Simulation summary

r2SCAN run on ordered Hf0.5Zr0.5 (P-6m2), +3% (0001) biaxial strain finished: volume = 23.8 Å³ per atom